Calculated properties

PET-MAD (a learned potential, unrelaxed) gives Si0.5Ge0.5 contacted by amorphous Ti0.50(Si,Ge)0.50 (sample 22) with Sb in place of Ge at site 3 of plane 4 (neighboring atoms: 2 Ge, 2 Si) a segregation energy relative to the bulk of -0.0858 eV. r2SCAN (VASP, relaxed) predicts that the boron dopant replacing silicon at site 1 of atomic plane 3 (coordinated by 4 Si) at the interface between silicon and amorphous Ti0.50Si0.50, sample 21 has a segregation energy relative to the bulk of -0.462 eV, a ΔΦ_Bn of 0.592 eV and a volume increase due to the dopant of -12.8 Å³. HSE06 + SOC predicts that P substituting for Si in atomic plane 5 of the interface between amorphous Ti0.33(Si,Ge)0.67 and Si0.5Ge0.5 (site 1, coordinated by 2 Ge and 2 Si, sample 2) has a segregation energy relative to the bulk of -0.656 eV and a ΔΦ_Bn of -1.30 eV. r2SCAN (VASP, relaxed, spin orbit: False) predicts that sample 7 of the Si/amorphous Ti0.50Si0.50 junction with Si replaced by In at site 11 of the film (neighbour shell of 7 Ti and 2 Si) has a segregation energy relative to the bulk of -0.268 eV, a ΔΦ_Bn of -0.0214 eV and a volume increase due to the dopant of 6.39 Å³.